First-principles data

a-InGaZnO₄ (cooling rate 3 K/ps), O atom (bonded to 2 Ga and 1 Zn; 3.15 Å from the defect) at an O vacancy (charge +2; the missing O was bonded to 1 In, 1 Ga and 1 Zn; nearest metals Zn at 2.3 Å, Zn at 2.8 Å, Ga at 3.0 Å, Ga at 3.0 Å and In at 3.2 Å) by HSE06 on r2SCAN geometries (remark: such values missed their lab check; a learned potential made the glass) → ¹⁷O NMR quadrupolar coupling parameter C_Q -4.94 MHz